Q: What does DFT-r2SCAN give for Ga2SiO3 (space group No. 1)?
A: The formation enthalpy is -2.04 eV atom⁻¹.

Task: estimate the DFT-r2SCAN result for Sr3Au2O4 (space group No. 14).
Answer: formation enthalpy -2.07 eV atom⁻¹

Task: estimate the r²SCAN+rVV10 result for MnSc2HfSe6 (space group P31c).
Answer: formation enthalpy -1.63 eV atom⁻¹

Q: What does DFT-r2SCAN give for Mg3MnScN4 (space group No. 10)?
A: The formation enthalpy is -1.06 eV atom⁻¹.

Q: What does r²SCAN+U give for Ga4VO8 (space group No. 12)?
A: The formation enthalpy is -2.24 eV atom⁻¹.

Task: estimate the r²SCAN+rVV10 result for Pb2ZrO5 (space group No. 4).
Answer: formation enthalpy -2.09 eV atom⁻¹

Task: estimate the r²SCAN+rVV10 result for YRuVO6 (space group P-1).
Answer: formation enthalpy -2.58 eV atom⁻¹

Q: What does DFT-r2SCAN give for NiInC (space group No. 143)?
A: The formation enthalpy is -0.06 eV atom⁻¹.

Task: estimate the r²SCAN+rVV10 result for YPtTiTe5 (space group No. 1).
Answer: formation enthalpy -0.88 eV atom⁻¹

Q: What does DFT-r2SCAN give for CoGaAl (space group No. 160)?
A: The formation enthalpy is -0.26 eV atom⁻¹.

Task: estimate the DFT-r2SCAN result for Si4CN4 (space group No. 4).
Answer: formation enthalpy -1.00 eV atom⁻¹

Task: estimate the DFT-r2SCAN result for MgAl3GeN5 (space group P21).
Answer: formation enthalpy -1.26 eV atom⁻¹

Q: What does DFT-r2SCAN give for BaLa3Y2ScHfO12 (space group No. 2)?
A: The formation enthalpy is -3.73 eV atom⁻¹.

Q: What does r²SCAN+rVV10 give for AlSn3Sb3 (space group No. 164)?
A: The formation enthalpy is 0.04 eV atom⁻¹.

Task: estimate the DFT-r2SCAN result for copper metasilicate (CuSiO3) (space group No. 62).
Answer: formation enthalpy -2.01 eV atom⁻¹

Task: estimate the DFT-r2SCAN result for TiCrAs (space group No. 62).
Answer: formation enthalpy -0.66 eV atom⁻¹

Task: estimate the r²SCAN+U result for Ni3VO5 (space group P21/m).
Answer: formation enthalpy -1.64 eV atom⁻¹

Task: estimate the HSE06+D3 result for SnNbF6 (space group C2/m).
Answer: formation enthalpy -2.78 eV atom⁻¹

Q: What does r²SCAN+rVV10 give for BiCu3O4 (space group Ibam)?
A: The formation enthalpy is -0.76 eV atom⁻¹.

Task: estimate the DFT-r2SCAN result for Fe8Rh3Pd (space group No. 123).
Answer: formation enthalpy -0.15 eV atom⁻¹

Q: What does DFT-r2SCAN give for SrY2ZnO5 (space group No. 62)?
A: The formation enthalpy is -3.09 eV atom⁻¹.

Q: What does DFT-r2SCAN give for GaSi3 (space group No. 164)?
A: The formation enthalpy is 0.14 eV atom⁻¹.

Q: What does DFT-PBEsol give for ilmenite-type NaNbO3 (space group R-3)?
A: The formation enthalpy is -2.56 eV atom⁻¹.
When NaNbO3 (Pbcm) is measured, the formation enthalpy is -1315.9 kJ/mol (298 K).

Q: What does r²SCAN+rVV10 give for ordered Ta0.5Nb0.5GeAs3 (space group No. 12)?
A: The formation enthalpy is -0.28 eV atom⁻¹.

Task: estimate the DFT-r2SCAN result for Mn8Si (space group No. 1).
Answer: formation enthalpy -0.05 eV atom⁻¹

Task: estimate the r²SCAN+rVV10 result for La(TeO2)(SO4) (space group No. 113).
Answer: formation enthalpy -1.98 eV atom⁻¹

Task: estimate the r²SCAN+rVV10 result for BaWC2 (space group P4/nmm).
Answer: formation enthalpy 0.06 eV atom⁻¹

Task: estimate the DFT-r2SCAN result for Hf6Ge (space group No. 139).
Answer: formation enthalpy -0.11 eV atom⁻¹

Task: estimate the DFT-r2SCAN result for CuIn2GeO6 (space group Pbca).
Answer: formation enthalpy -1.61 eV atom⁻¹

Q: What does DFT-r2SCAN give for La3Co14Ir (space group No. 189)?
A: The formation enthalpy is 0.01 eV atom⁻¹.

Q: What does r²SCAN+U give for V4WO9 (space group P-1)?
A: The formation enthalpy is -2.36 eV atom⁻¹.

Task: estimate the DFT-r2SCAN result for MgHfAl (space group P3).
Answer: formation enthalpy -0.28 eV atom⁻¹